First-principles data

| compound | system | method | remark | result |
|---|---|---|---|---|
| an adlayer of SiH on Ir(111) | 1.03 nm² cell | rev-vdW-DF2 | - | mean reaction energy per adsorbate for forming the adlayer from SiH4(g) and H2(g), at 12.6 nm⁻² -1.35 eV; mean reaction energy per adsorbate for forming the adlayer from SiH4(g) and H2(g), at 15.5 nm⁻² -0.81 eV |
| overlayer of CH3O on the Si-terminated hexagonal MoSi2(10-11) surface | 1.07 nm² cell | optB88-vdW//rev-vdW-DF2 | not checked against measurements; the surface itself rearranges | average formation energy per adsorbate at a coverage of 5.6 nm⁻², relative to gas-phase CH4, H2O and H2 -0.17 eV; average formation energy per adsorbate at a coverage of 6.6 nm⁻², relative to gas-phase CH4, H2O and H2 -0.08 eV; average formation energy per adsorbate at a coverage of 8.4 nm⁻², relative to gas-phase CH4, H2O and H2 -0.01 eV |
| adsorbed layer of Mo atoms on Si-terminated Mo3Si(110) | 1.35 nm² cell | optB88-vdW//rev-vdW-DF2 | not checked against measurements; lies above a mixture of thinner and denser layers in rev-vdW-DF2 | E_f per adsorbate at 3.0 nm⁻² (average, referenced to bulk Mo) 0.83 eV; E_f per adsorbate at 5.9 nm⁻² (average, referenced to bulk Mo) 0.69 eV; E_f per adsorbate at 8.9 nm⁻² (average, referenced to bulk Mo) 0.68 eV; E_f per adsorbate at 10.3 nm⁻² (average, referenced to bulk Mo) 0.64 eV; E_f per adsorbate at 11.8 nm⁻² (average, referenced to bulk Mo) 0.60 eV; E_f per adsorbate at 13.3 nm⁻² (average, referenced to bulk Mo) 0.57 eV |
| layer of Ti(ads) on Si-terminated C49-TiSi2(021) (axis convention a < c < b) | 1.36 nm² cell | optB88-vdW//rev-vdW-DF2 | not checked against measurements | E_f per adsorbate at 0.7 nm⁻² (average, referenced to bulk Ti) -0.43 eV; E_f per adsorbate at 3.7 nm⁻² (average, referenced to bulk Ti) -0.24 eV; E_f per adsorbate at 18.4 nm⁻² (average, referenced to bulk Ti) -0.05 eV |
| adlayer of CH3O on the Al termination of Al3Ta(110) | 1.4 nm² cell | rev-vdW-DF2 | not checked against measurements | average formation energy per adsorbate at a coverage of 0.7 nm⁻², relative to gas-phase CH4, H2O and H2 -0.44 eV; average formation energy per adsorbate at a coverage of 2.9 nm⁻², relative to gas-phase CH4, H2O and H2 -0.50 eV; average formation energy per adsorbate at a coverage of 4.3 nm⁻², relative to gas-phase CH4, H2O and H2 -0.43 eV; average formation energy per adsorbate at a coverage of 5.7 nm⁻², relative to gas-phase CH4, H2O and H2 -0.38 eV; average formation energy per adsorbate at a coverage of 7.2 nm⁻², relative to gas-phase CH4, H2O and H2 -0.30 eV; average formation energy per adsorbate at a coverage of 8.6 nm⁻², relative to gas-phase CH4, H2O and H2 -0.22 eV |
| SiH* on Ni/Si-terminated NiSi(111) | 1.16 nm² cell | optB88-vdW//rev-vdW-DF2 | not checked against measurements; the surface itself rearranges | mean reaction energy per adsorbate for forming the adlayer from SiH4(g) and H2(g), at 11.2 nm⁻² -0.30 eV |
| CH3O-covered Si-terminated HfSi(210) surface (cell axes b < c < a) | 1.07 nm² cell | rev-vdW-DF2 | not checked against measurements; the surface itself rearranges; may be far too high, as forms that rebuild the surface were set aside | average formation energy per adsorbate at a coverage of 15.0 nm⁻², relative to gas-phase CH4, H2O and H2 1.14 eV |
| adlayer of WCp on Si-terminated tetragonal WSi2(112) | 1.66 nm² cell | optB88-vdW//rev-vdW-DF2 | not checked against measurements; a forced packing, past saturation | mean energy of formation per adsorbate from W(s), CH4(g) and H2(g) at 4.8 per nm² 5.11 eV |
| iodine adatom layer on the CoSi2(110) surface exposing both cobalt and silicon | 1.21 nm² cell | optB88-vdW//rev-vdW-DF2 | not checked against measurements | adlayer formation energy per adsorbate at 5.8/nm², with gas-phase I2 as the reference state -1.42 eV; adlayer formation energy per adsorbate at 6.6/nm², with gas-phase I2 as the reference state -1.34 eV; adlayer formation energy per adsorbate at 7.4/nm², with gas-phase I2 as the reference state -1.29 eV |
| an adlayer of NH2 on W(110) | 1.14 nm² cell | r2SCAN+rVV10//rev-vdW-DF2 | - | mean reaction energy per adsorbate for forming the adlayer from NH3(g) and H2(g), at 10.5 nm⁻² -1.08 eV; mean reaction energy per adsorbate for forming the adlayer from NH3(g) and H2(g), at 12.3 nm⁻² -0.91 eV; mean reaction energy per adsorbate for forming the adlayer from NH3(g) and H2(g), at 14.1 nm⁻² -0.75 eV |
| an adlayer of Cp on Co(0001) | 0.85 nm² cell | rev-vdW-DF2 | not checked against measurements; a forced packing, past saturation | mean reaction energy per adsorbate for forming the adlayer from CH4(g) and H2(g), at 4.7 nm⁻² 5.48 eV |
| adlayer of NH2 on Si-terminated IrSi(011) (axes b < a < c) | 1.57 nm² cell | optB88-vdW//rev-vdW-DF2 | not checked against measurements; the surface itself rearranges; at best metastable in rev-vdW-DF2 | mean reaction energy per adsorbate for forming the adlayer from NH3(g) and H2(g), at 15.3 nm⁻² 0.21 eV |
| NH adsorbed on Pt(111) | 1.29 nm² cell | r2SCAN+rVV10//rev-vdW-DF2 | the surface itself rearranges; at best metastable in rev-vdW-DF2; lies above a mixture of thinner and denser layers in rev-vdW-DF2 | mean reaction energy per adsorbate for forming the adlayer from NH3(g) and H2(g), at 12.4 nm⁻² 1.37 eV |
| CH3O adsorbed on Ru(10-11) | 0.93 nm² cell | optB88-vdW//rev-vdW-DF2 | lies above a mixture of thinner and denser layers in rev-vdW-DF2 | average formation energy per adsorbate at a coverage of 11.9 nm⁻², relative to gas-phase CH4, H2O and H2 1.09 eV |
| an adlayer of TaCp on Si-terminated TaSi2(10-12) | 2.04 nm² cell | r2SCAN+rVV10//rev-vdW-DF2 | not checked against measurements; a forced packing, past saturation | mean energy of formation per adsorbate from Ta(s), CH4(g) and H2(g) at 3.9 per nm² 5.05 eV |
| SiCl adsorbed on Rh(111) | 1.01 nm² cell | optB88-vdW//rev-vdW-DF2 | - | average formation energy per adsorbate at a coverage of 1.0 nm⁻², relative to gas-phase SiH4, HCl and H2 -2.80 eV; average formation energy per adsorbate at a coverage of 3.0 nm⁻², relative to gas-phase SiH4, HCl and H2 -2.83 eV; average formation energy per adsorbate at a coverage of 4.0 nm⁻², relative to gas-phase SiH4, HCl and H2 -2.82 eV; average formation energy per adsorbate at a coverage of 5.0 nm⁻², relative to gas-phase SiH4, HCl and H2 -2.82 eV; average formation energy per adsorbate at a coverage of 6.0 nm⁻², relative to gas-phase SiH4, HCl and H2 -2.83 eV; average formation energy per adsorbate at a coverage of 7.0 nm⁻², relative to gas-phase SiH4, HCl and H2 -2.82 eV |